Compound; System; Functional; Remark; Core-level Al 2p3/2 binding-energy shift (relative to the substrate's own line) [eV]
clean α-Al2O3(0001); "surface Al atom (bonded to 3 O and H; 0.2 Å above the adsorbate-free surface's top heavy atom) beside reacted SiHMe3 (split into C2H7Si (on Al and O) and CH3 (on Al)), surface concentration Γ = 0.73 nm⁻²"; PBEsol ΔSCF on r2SCAN+rVV10 geometries; "its lab check passed, but had no case like this; other products may be lower"; 0.12